MgZnO2 in Pmn21, +3% uniaxial strain along [010] by rigid-ion Morse (force field) => energy relative to the unstrained cell 0.830 meV/atom, uniaxial stress, positive in tension 0.802 GPa
titanium orthosilicate in No. 30, -3% biaxial (001) strain at constant perpendicular cell length by SevenNet-l3i5 (machine-learned potential) => energy relative to the unstrained cell 32.43 meV/atom, mean in-plane stress, positive in tension -20.28 GPa
titanium niobium carbide TiNbC2 in No. 123, +4.5% biaxial (001) strain at constant perpendicular cell length by SevenNet-l3i5 (machine-learned potential) => energy relative to the unstrained cell 88.47 meV/atom, mean in-plane stress, positive in tension 25.89 GPa
Ti2Pt2SiGe in No. 115, under biaxial strain of +0.8% in the (001) plane by PET-OMat-S (machine-learned potential) => energy relative to the unstrained cell 1.314 meV/atom, mean in-plane stress, positive in tension 1.507 GPa
BST 50/50 in No. 8, under biaxial strain of -0.8% in the (010) plane by MACE-MPA-0 (machine-learned potential) => energy relative to the unstrained cell 1.355 meV/atom, mean in-plane stress, positive in tension -2.143 GPa
tin mercury selenide SnHgSe2 in No. 8, under biaxial strain of -0.5% in the (001) plane by PBE+D3(BJ) => energy relative to the unstrained cell 0.201 meV/atom, mean in-plane stress, positive in tension -0.254 GPa
PbSnSeTe in P4/mmm, +3.6% biaxial strain in the (001) plane by RPBE => energy relative to the unstrained cell 23.08 meV/atom, mean in-plane stress, positive in tension 2.880 GPa
ScTe2Sb3Se in R3m, -1% biaxial strain in the (10-10) plane by PET-OMat-S (machine-learned potential) => energy relative to the unstrained cell 0.790 meV/atom, mean in-plane stress, positive in tension -0.386 GPa